According to MS-B86bl, MgScRhIn$_3$ [#51] has a N(E) within ~0.4 eV of E$_F$ of 0.303 states/eV per atom.
At the SevenNet-l3i5 (machine-learned potential) level, Co$_2$Al$_5$ [#194] shows a formation energy from the elements of -0.5 eV/atom. As measured, it has a formation enthalpy of -294 kJ/mol (ε).
At the r²SCAN+SOC level, the (0 0 1) facet of TaNb$_5$Ru$_6$ [#71] (12.6 Å film) shows a N(E) within ~0.2 eV of E$_F$ of 0.829 states/eV per atom.
At the r²SCAN level, NbRu$_3$Co$_2$Al$_4$ [#99] shows an elastic stiffness coefficient c$_{33}$ of 364.1 GPa, an elastic stiffness coefficient c$_{44}$ of 105.9 GPa, an isotropic Poisson ratio (VRH) of 0.276, a polycrystalline longitudinal sound velocity of 6.702 km s⁻¹, a S-wave velocity of the polycrystalline material of 3.728 km s⁻¹ and a Debye temperature from elastic constants of 523.3 K.